Cu2 Ta1 W3 in Cmmm | MACE-MPA-0 (machine-learned potential) | bulk modulus K 209 GPa